Computed values

Formula  System  Method  Remark  Result
electron-attachment-induced NH2 loss from gas-phase GaCl(NH2)2 giving GaCl(NH2)⁻  -  ωB97M-V//ωB97X-D3(BJ)  not checked against measurements  reaction threshold energy from thermochemistry at 0 K 1.43 eV
the reaction Si2H6* → 2 SiH3* on Si-terminated tetragonal MoSi2(112) precovered with 7.3 O per nm²  1.24 nm² cell  RPBE//rev-vdW-DF2  the surface itself rearranges; the layer rearranges into a lower form than its reference; the layer has a lower arrangement that the search missed; counts from the reactant's rearranged layer; may include a further rebuilding of the surface; DFT didn't follow the whole path; the reactant is unbound in this method, so this means little  activation energy from the adsorbed reactant 0.62 eV